Simulation summary

At the r²SCAN level, Sr3Mg2Au4 [C2/m] shows a states at the Fermi level of 0.50 per eV per atom.
According to r²SCAN, Nb2Co2Ni [Immm] has a states at the Fermi level of 0.73 per eV per atom.
At the r²SCAN level, LaAu2Zn4 [P42/mnm] shows a states at the Fermi level of 0.29 per eV per atom.
At the r²SCAN level, ScMgSn [P6_3/mmc] shows a states at the Fermi level of 0.42 per eV per atom.
At the r²SCAN level, Ca8IrPt2 [Cm] shows a states at the Fermi level of 0.42 per eV per atom.
At the r²SCAN level, La8CoAg2 [C2/m] shows a states at the Fermi level of 0.86 per eV per atom.
At the r²SCAN level, CrNiPt6 [P4/mmm] shows a states at the Fermi level of 1.25 per eV per atom.
According to r²SCAN, YMg9Zn2 [I4_1/amd] has a states at the Fermi level of 0.39 per eV per atom.
At the r²SCAN level, LaMnNiC2 [I-4m2] shows a states at the Fermi level of 0.41 per eV per atom.
At the r²SCAN level, CrB-type vanadium monoboride shows a states at the Fermi level of 0.28 per eV per atom.
At the r²SCAN level, FeNi2Ir [Pmmn] shows a states at the Fermi level of 0.38 per eV per atom.
At the r²SCAN level, Nb6W5Mn [Immm] shows a states at the Fermi level of 0.57 per eV per atom.
At the r²SCAN level, V4Sn2CN [P-3m1] shows a states at the Fermi level of 0.53 per eV per atom.
At the r²SCAN level, HoCu2In [Fm-3m] shows a states at the Fermi level of 0.32 per eV per atom.
According to r²SCAN, CuAu6Zn3 [P21/m] has a states at the Fermi level of 0.25 per eV per atom.
At the r²SCAN level, Y4AuSe2S [P2/m] shows a states at the Fermi level of 0.54 per eV per atom.